Mg/V co-substituted AlN in the layered hexagonal phase, kept flat, with cation-site fractions of 25% and 12.5%, respectively, 0 GPa, Al30Mg12V6N48 quasirandom supercell, single configuration; HSE06 on r²SCAN+rVV10 geometries (remark: not checked against measurements); valence band offset relative to the wurtzite phase (anion-aligned) 0.05 eV; conduction band minimum relative to that of the wurtzite phase, anion-aligned -0.17 eV
lanthanum-doped zinc blende Zn0.67Mg0.33O, 4.17% of cation sites, with vacancy compensation on 2.08% of cation sites, 0 GPa, Zn29Mg16La2O48 quasirandom supercell, single configuration; HSE06 on r²SCAN+rVV10 geometries (remark: not checked against measurements); valence band offset relative to the wurtzite phase (anion-aligned) -0.09 eV; conduction band minimum relative to that of the wurtzite phase, anion-aligned -0.11 eV
B1-phase AlN with Be occupying 25% and Sn occupying 25% of cation sites, 0 GPa, Al24Be12Sn12N48 quasirandom supercell, single configuration; HSE06 on r²SCAN+rVV10 geometries (remark: not checked against measurements); valence band offset relative to the wurtzite phase (anion-aligned) -0.07 eV; conduction band minimum relative to that of the wurtzite phase, anion-aligned 0.64 eV
cubic zinc-blende AlN with 4.17% of the cations substituted by Ga and 4.17% by Lu, 0 GPa, Al44Ga2Lu2N48 quasirandom supercell, single configuration; HSE06 on r²SCAN+rVV10 geometries (remark: not checked against measurements); valence band offset relative to the wurtzite phase (anion-aligned) -0.11 eV; conduction band minimum relative to that of the wurtzite phase, anion-aligned -0.97 eV